First-principles data

a-Al2O3 with a surface OH coverage of 7.2 per nm², HfCl4 adsorbed on a full inhibitor layer of butylphosphonic acid (bound by BuPO3H2 + OH* → PC4H10O3* + H2O; 5.4 per nm²), less one molecule per cell,, supercell area of 1.11 nm² by rev-vdW-DF2//r²SCAN+rVV10 (remark: not checked against measurements; it binds more strongly between the inhibitors; one patch of a glass that a learned potential made; the reference layer relaxed to a lower form; the slab has a lower form) => E_ads of the molecule (negative = bound) -0.68 eV
amorphous mixed oxide of indium, gallium and zinc in the atomic proportions 2:1:1, O atom (bonded to 1 In, 1 Ga and 1 Zn; 2.73 Å from the defect) at an O vacancy holding two H (charge +2; as one H on metal and a hydroxyl; the missing O was bonded to 1 In, 1 Ga and 1 Zn; nearest metals Ga at 1.8 Å, Zn at 2.1 Å, In at 2.1 Å, Ga at 3.0 Å and Zn at 3.6 Å) by LAK on r²SCAN geometries (remark: such values missed their lab check; a learned potential made the glass; includes a lasting rearrangement of the glass) => oxygen-17 quadrupolar coupling C_Q 3.42 MHz
the gas-phase dissociation CF3CH2OH⁺ → CF3⁺ + CH2OH, parent molecule: 2,2,2-trifluoroethanol by ωB97M-V//ωB97X-D3(BJ) (remark: not checked against measurements) => dissociation energy D_0 2.08 eV
Si-Si scission by HF(aq) (Si model cluster: SiH2(SiH3)-SiH3), with 3 extra explicit water molecules and 1 M etchant, via an associative route other than the lowest route identified by LC-ωPBE-D3(BJ)/SMD//B3LYP-D4 (remark: this method missed its lab check) => Δ‡G at 25 °C (greatest increase from the reactants or any preceding local minimum) 117.1 kJ/mol
WO2Cl2* + B* -> WO2Cl* + BCl* on W (110) by r²SCAN+rVV10//rev-vdW-DF2 (remark: the same calculation in rev-vdW-DF2 missed its lab check; a pose with a barely broken bond is lower) => ETS − EIS, with the reactants adsorbed separately as the initial state 0.62 eV
gaseous SiCl2BrI⁻, doublet, anion of: bromodichloroiodosilane by ωB97X-D3(BJ) => ZPE correction 0.127 eV, lowest vibrational frequency in the harmonic approximation 63 cm⁻¹, maximum harmonic wavenumber ν̃_max 501 cm⁻¹
rock-salt MgO with 2 Ba for Mg in 16 formula units, one quasi-random cell, stress-free, space group Fmm2, pseudocubic axes a ≤ b ≤ c by PBEsol (remark: not checked against measurements; the rock-salt cell is partly reconstructed) => length of lattice vector a 4.167 angstrom, unit cell parameter b 4.621 angstrom, c-axis length 4.621 angstrom, formula unit volume Vfu 22.23 Å³, max(abs(α − 90°), abs(β − 90°), abs(γ − 90°)) 2.1 °
bulk solid CuO in P21/c, etch reaction CuO(s) + 2 HCOOH(g) → Cu(HCOO)2(g) + H2O(g) by RPBE//r²SCAN+rVV10 (remark: only r2SCAN+rVV10 has a lab check's verdict; r2SCAN+rVV10 distorts this crystal's cell) => overall energy of reaction per atom etched 0.10 eV
Ir in Fm-3m, freestanding 0.68 nm thick membrane with (110) surface orientation, made, slab of 5 atomic layers, ordered N adlayer (9.5 atoms/nm²) on the top surface, 300 K, transport along [1-10], projected onto atomic spheres by r²SCAN (remark: the adsorbed layer is unstable against desorbing as molecules) => ballistic conductance projected onto the N adsorbate, normalized to the total 1.9 %, fraction of the ballistic conductance carried by layer 1 from the top 17.6 %, fraction of the ballistic conductance carried by layer 2 from the top 19.2 %, fraction of the ballistic conductance carried by layer 3 from the top 14.8 %, fraction of the ballistic conductance carried by layer 4 from the top 22.3 %, fraction of the ballistic conductance carried by layer 5 from the top 24.3 %
amorphous SiBCN with 8 at.% H (Si28B24N54C8H10 model), reaction Si-N + H2 → Si-H + H-N of one molecule with one Si-N bond, at one 1.9 Å bond picked for a low product, with the attacked Si bonded to 3 N and 1 C, and the leaving N to 1 B and 2 Si at angles of 103° and 154° to the bond by transition-state theory on r²SCAN+rVV10 (remark: not checked against measurements; the glass is a bond-switching model; other bonds change too; this glass's gap and easiest reactions may be those of defects; rough, as the saddle's unstable mode wasn't resolved; no tunnelling or back reaction) => log10 of the reaction rate constant k in s⁻¹ at 400 °C, starting from the molecular precursor state beside the bond 12.7, log10 of the number of reactions per bond per second at 400 °C when equilibrated with the gas at 1 bar -6.3, log10 of the reaction rate constant k in s⁻¹ at 900 °C, starting from the molecular precursor state beside the bond 12.9, log10 of the number of reactions per bond per second at 900 °C when equilibrated with the gas at 1 bar -0.7
Mo-site Fe in free-standing 2H-MoS2 single layer by r²SCAN+rVV10 (remark: such values missed their lab check) => transition level ε(2+/+) measured from the VBM -0.52 eV, transition level ε(2+/+) measured down from the CBM 2.29 eV, ε(+2/+1) vs. vacuum -6.68 eV, transition level ε(+/0) measured from the VBM 0.38 eV, transition level ε(+/0) measured down from the CBM 1.39 eV, ε(+1/0) vs. vacuum -5.78 eV
a-SiO2 with a surface OH coverage of 4.1 per nm², reaction [C5H12O2Si]H* + RuO4 → [C5H12O2Si]ORuO2(OH)* at a full inhibitor layer of trimethoxy(propyl)silane (bound by Si(nPr)(OMe)3 + H* → SiC5H13O2* + CH4O; 2.8 per nm²), supercell area of 1.45 nm² by rev-vdW-DF2//r²SCAN+rVV10 (remark: not checked against measurements; an unconfirmed saddle; one patch of a glass that a learned potential made; the slab has a lower form) => apparent barrier (transition state vs. separated reactants) 0.55 eV, ETS − EIS, with the adsorbed state as initial state (IS) 0.85 eV